formula	system	theory	remark	longitudinal surface stress along the 4.75 Å edge of the surface cell (negative if compressive) [N/m]	surface stress component perpendicular to the 4.75 Å axis (positive in tension) [N/m]	magnitude of the shear component of the surface stress along the 4.75 Å axis [N/m]
unsupported 8-cation-layer slab model of the (0001) surface of α-Al2O3 (corundum, R-3c)	indexed on a 4.8 × 4.8 × 13.0 Å cell, with 1 × (O replaced by 2 Cl) on each face per 20 Å² cell	r²SCAN+rVV10	not checked against measurements	-5.57	-6.02	1.25